Compound & Space group & expt. & Functional & Result \\
\hline
Fr$_{2}$CuF$_{6}$ & I4/mmm & - & r2SCAN & Fr-site V$_{zz}$ -0.65 ×10²¹ V/m²; francium electric field gradient (EFG) asymmetry parameter 0.00; Cu-site V$_{zz}$ 14.5 ×10²¹ V/m²; copper electric field gradient (EFG) asymmetry parameter 0.00; unsigned quadrupole coupling constant (QCC) of Cu 76.9 MHz; highest zero-field quadrupole resonance frequency of the Cu nuclei 38.4 MHz \\
NiAuSn$_{4}$ & P2$_{1}$/c & - & r2SCAN & Ni-site V$_{zz}$ -1.15 ×10²¹ V/m²; nickel electric field gradient (EFG) asymmetry parameter 0.36; unsigned quadrupole coupling constant (QCC) of Ni 4.49 MHz; highest zero-field quadrupole resonance frequency of the Ni nuclei 2.29 MHz \\
C$_{2}$H$_{8}$AsNO$_{6}$ & P2$_{1}$/c & - & r2SCAN+rVV10 & As 4p orbital occupancy per atom 1.2; mean energy of the filled arsenic 4p states measured from the valence band edge -4.71 eV; O 2p orbital occupancy per atom 4.9; mean energy of the filled oxygen 2p states measured from the valence band edge -2.70 eV; N 2p orbital occupancy per atom 3.9; mean energy of the filled nitrogen 2p states measured from the valence band edge -6.60 eV \\
GdHBrCl & P-6m2 & - & HSE06 & theoretical smallest valence-to-conduction band separation at the same k-point 4.90 eV \\
Hg$_{3}$(AsO$_{4}$)$_{2}$ & P2$_{1}$/c & formation enthalpy = -1271 kJ/mol, or -1.0133 eV/atom (298 K) & r2SCAN & formation energy per atom -0.9 eV atom⁻¹ \\
Sc4Ir7Ga6 & Im-3m & - & r2SCAN & formation energy per atom -0.8 eV atom⁻¹ \\
Ba$_{3}$PdAg & Cmcm & - & r2SCAN & ε′(633 nm) -2.8; imaginary part of the dielectric function at 633 nm 8.6 \\
La$_{2}$MnAl$_{3}$ & R-3m & - & r2SCAN & theoretical electronic band gap 0.0 eV \\
PdPt$_{14}$Sn & Amm2 & - & r2SCAN & formation energy per atom -0.1 eV atom⁻¹ \\
PdV$_{2}$S$_{4}$ & P-1 & - & r2SCAN & 44 component of the elastic stiffness tensor in Voigt notation 55.8 GPa; 55 component of the elastic stiffness tensor in Voigt notation 29.4 GPa; 66 component of the elastic stiffness tensor in Voigt notation 49.2 GPa; 14 component of the elastic stiffness tensor in Voigt notation 15.5 GPa; 15 component of the elastic stiffness tensor in Voigt notation 13.3 GPa; 16 component of the elastic stiffness tensor in Voigt notation -6.4 GPa \\
TiNi$_{2}$Pt$_{9}$ & P4/mmm & - & r2SCAN & formation energy per atom -0.4 eV atom⁻¹ \\
RbAcF₄ & P4/mmm & - & r2SCAN & theoretical electronic band gap 7.0 eV \\
Ba₂CuTeO₆ & I4/mmm & - & r2SCAN shifted to the HSE06 gap & direct absorption onset at α = 1 μm⁻¹ 3.14 eV; theoretical absorption onset energy minus bandgap 0.17 eV; direct absorption onset at α = 10 μm⁻¹ 3.22 eV; direct optical absorption coefficient α at λ = 589 nm 0.00 per μm; theoretical maximum power conversion efficiency of a 0.5 μm thick solar cell from direct absorption 3.1 % \\
ThS2Cl2 & C2/m & - & r2SCAN+rVV10 shifted to the HSE06 gap & direct absorption onset at α = 1 μm⁻¹ 3.59 eV; theoretical absorption onset energy minus bandgap 0.61 eV; direct absorption onset at α = 10 μm⁻¹ 4.37 eV; direct optical absorption coefficient α at λ = 589 nm 0.00 per μm; theoretical maximum power conversion efficiency of a 0.5 μm thick solar cell from direct absorption 1.2 % \\
Sc$_{4}$PTe$_{3}$ & Cmmm & - & r2SCAN & electronic density of states N(E$_{F}$) with SO coupling 0.49 per eV per atom \\
MnFe$_{3}$Sn$_{2}$(PO$_{4}$)$_{6}$ & R3 & - & r2SCAN+U & opposite-spin valence band edge below the VBM 1.65 eV; fully spin-polarised energy range at the bottom of the conduction band 0.06 eV \\